First-principles data

crystal; system; method; remark; Bader charge on that N atom [e]
N_O in amorphous In-Ga-Zn-O (In:Ga:Zn = 1:2:1); charge state q = 0, N with one Ga neighbor at 1.92 Å and In neighbors at 2.11 and 2.19 Å; r²SCAN; a learned potential made the glass; -1.14
N_O in amorphous In-Ga-Zn-O (In:Ga:Zn = 1:1:4); charge state 0, bond lengths N–Zn 1.89 and 1.93 Å, N–In 2.09 Å; r²SCAN; a learned potential made the glass; -1.12
N_O in amorphous In-Ga-Zn-O (In:Ga:Zn = 4:2:3); defect charge 0, three N–In bonds of 2.10, 2.14 and 2.16 Å; r²SCAN; a learned potential made the glass; -1.11
N_O defect in a-In-Ga-O (In/Ga = 1/5); defect charge 0, three N–Ga bonds of 1.91, 1.93 and 1.94 Å; r²SCAN; a learned potential made the glass; -1.15
N_O defect in a-In-Zn-O (In/Zn = 1/5); charge 0, with N bonded to Zn at 1.97 Å, Zn at 2.01 Å, In at 2.19 Å, In at 2.31 Å; r²SCAN; a learned potential made the glass; -1.19
N_O in amorphous In-Ga-Zn-O (In:Ga:Zn = 1:1:2); charge 0, with N bonded to Zn at 1.95 Å, Zn at 1.95 Å, In at 2.20 Å, Zn at 2.38 Å; r²SCAN; a learned potential made the glass; -1.15
N_O defect in amorphous Ga2O3; charge 0, with N bonded to Ga at 1.89 Å, Ga at 1.92 Å, Ga at 2.05 Å, Ga at 2.20 Å; r²SCAN; a learned potential made the glass; -1.25
N on O's site in amorphous In2O3; charge 0, with N bonded to In at 2.10 Å, In at 2.16 Å, In at 2.17 Å; r²SCAN; a learned potential made the glass; -1.14
N_O in amorphous In-Ga-Zn-O (In:Ga:Zn = 2:3:1); charge 0, with N bonded to Ga at 1.93 Å, In at 2.11 Å, Ga at 2.13 Å; r²SCAN; a learned potential made the glass; -1.14
N_O defect in a-In-Zn-O (In/Zn = 1/2); defect charge 0, three N–Zn bonds of 1.87, 1.89 and 1.90 Å; r²SCAN; a learned potential made the glass; -1.12
N on O's site in amorphous In-Ga-Zn oxide (In:Ga:Zn = 5:1:3); charge 0, with N bonded to Ga at 1.90 Å, In at 2.15 Å, In at 2.17 Å, In at 2.42 Å; r²SCAN; a learned potential made the glass; -1.23
N_O in low-density a-InGaZnO4 (4.75 g/cm³); charge state q = 0, N with one Ga neighbor at 1.88 Å and In neighbors at 2.12 and 2.20 Å; r²SCAN; a learned potential made the glass; -1.12
N_O in amorphous In-Ga-Zn-O (In:Ga:Zn = 2:1:3); charge 0, with N bonded to Ga at 1.93 Å, Zn at 2.00 Å, Zn at 2.04 Å, Zn at 2.05 Å; r²SCAN; a learned potential made the glass; -1.23
N_O in amorphous In-Ga-Zn-O (In:Ga:Zn = 3:1:1); charge state 0, bond lengths N–Zn 1.89 and 1.96 Å, N–In 2.14 Å; r²SCAN; a learned potential made the glass; -1.12
N on O's site in amorphous Ga-Zn oxide (Ga:Zn = 1:1); charge 0, with N bonded to Ga at 1.92 Å, Zn at 1.92 Å, Zn at 1.97 Å, Zn at 2.04 Å; r²SCAN; a learned potential made the glass; -1.26
N on O's site in amorphous In-Ga oxide (In:Ga = 3:1); charge 0, with N bonded to Ga at 1.92 Å, In at 2.16 Å, In at 2.21 Å, In at 2.23 Å; r²SCAN; a learned potential made the glass; -1.29